| crystal | symmetry | case | method | remark | result |
|---|---|---|---|---|---|
| ordered Sn0.5Si0.5O2 | Cmmm | +2% [001] uniaxial strain, lateral dimensions fixed | rigid-ion Morse (force field) | - | E_strain 5.379 meV atom⁻¹; uniaxial stress (tension positive) 8.325 GPa |
| HfSr2S4 | Pbam | [010] axis strained uniaxially by -1% | r2SCAN meta-GGA | - | E_strain 0.392 meV atom⁻¹; uniaxial stress (tension positive) -0.517 GPa |
| zinc-blende AlAs | F-43m | +1.5% biaxial strain in the (110) plane | PET-OMat-S (machine-learned potential) | - | E_strain 4.758 meV atom⁻¹; average of the two in-plane principal stresses (tension taken as positive) 2.117 GPa |
| ordered HgSe0.8Te0.2 | R3m | [0001] axis strained uniaxially by -2.4% | SevenNet-0 (machine-learned potential) | - | E_strain 1.927 meV atom⁻¹; uniaxial stress (tension positive) -0.789 GPa |
| ScLuB2O6 | R-3 | [0001] axis strained uniaxially by -0.5% | DFT (PBEsol) | - | E_strain 0.108 meV atom⁻¹; uniaxial stress (tension positive) -0.656 GPa |
| Cu2ZnSnSe4 | I-42m | -1% biaxial strain in the (110) plane | r2SCAN+D3(BJ) | - | E_strain 1.675 meV atom⁻¹; average of the two in-plane principal stresses (tension taken as positive) -1.194 GPa |
| MgGeN2 | P3m1 | [0001] axis strained uniaxially by -2% | DFT (PBEsol) | - | E_strain 3.892 meV atom⁻¹; uniaxial stress (tension positive) -4.975 GPa |
| In2ScN3 | P-3m1 | (0001)-plane biaxial strain: -1.5% | SOGGA | - | E_strain 7.690 meV atom⁻¹; average of the two in-plane principal stresses (tension taken as positive) -6.758 GPa |
| AlInCdSe3Te | P1 | [100] axis strained uniaxially by +2.4% | DFT (PBEsol) | - | E_strain 1.386 meV atom⁻¹; uniaxial stress (tension positive) 0.676 GPa |
| LaBN2 | R-3m | -2.25% (10-10) biaxial strain, out-of-plane dimension fixed | DFT (PBEsol) | - | E_strain 14.09 meV atom⁻¹; average of the two in-plane principal stresses (tension taken as positive) -6.272 GPa |
| ordered Hf0.5Zr0.5S2 | P2/m | [010] axis strained uniaxially by -1% | rVV10 | - | E_strain 0.931 meV atom⁻¹; uniaxial stress (tension positive) -1.296 GPa |
| rutile SnO2 | P42/mnm | (100)-plane biaxial strain: -1% | TM | - | E_strain 2.055 meV atom⁻¹; average of the two in-plane principal stresses (tension taken as positive) -2.409 GPa |
| bcc Ba | - | (001)-plane biaxial strain: +3% | PET-OMat-S (machine-learned potential) | - | E_strain 2.837 meV atom⁻¹; average of the two in-plane principal stresses (tension taken as positive) 0.236 GPa |
| LaYRu2Co2B4 | C222 | +1.5% uniaxial strain along [100] | CHGNet 0.3.0 (machine-learned potential) | - | E_strain 0.926 meV atom⁻¹; uniaxial stress (tension positive) 1.335 GPa |
| GaAu2Mn | Fm-3m | +2.4% [110] uniaxial strain, lateral dimensions fixed | DFT (PBEsol) | doubtful: a reported test of magnetic order or of stability may not show what is said of it | E_strain 4.933 meV atom⁻¹ |
| Al2InN3 | P-3m1 | [11-20] axis strained uniaxially by +0.8% | optB88-vdW | - | E_strain 0.663 meV atom⁻¹; uniaxial stress (tension positive) 2.803 GPa |